Simulation summary

| Crystal | Space group | Case | experiment | Theory | Remark | Result |
|---|---|---|---|---|---|---|
| rhombohedral NaF₂H | R-3m | - | formation enthalpy -920.27 kJ/mol (298 K) | revTPSS | - | formation energy -2.15 eV/atom |
| ZrPtS₂Se₂ | - | two-dimensional (2D) nanosheet, +0.75% biaxial strain in its plane | - | GFN1-xTB (tight binding) | doubtful: this method may have relaxed the cell to another structure than the given one | electron effective mass 0.69 m_e |
| AlIn2GaAs4 | P-42m | +1.6% uniaxial strain along [001], other dimensions held | - | rSCAN | - | electron effective mass 0.04 m_e |
| trigonal HfZrS₄ | P-3m1 | at 2 GPa | - | PBE+D3(BJ) | - | volume 20.6 Å³/atom |
| tetragonal hafnium germanate (HfGeO₄) | P-42₁m | - | - | PBE | - | lowest optical phonon at the zone centre (negative if imaginary) 94.86 cm⁻¹ |
| trigonal AgIn | P3m1 | - | - | PBE | - | lattice constant a 3.187 Å; lattice constant c 9.964 Å; density 8.440 g/cm³; mean distance to the nearest neighbour 2.969 Å |
| ilmenite-type manganese titanate | - | - | ordered moment 4.6 μB (for Mn, neutron diffraction) | PBE+U | - | hole mass (harmonic mean over directions) 2.692 m_e; largest spin moment on one atom 4.454 μB |
| rhombohedral zinc metastannate (ZnSnO₃) | R32 | at 5 GPa | ZnSnO3 (phase not stated): band gap 3.5 eV (1e+20 carriers per cm³) | PBE0@PBE | - | calculated band gap 3.91 eV |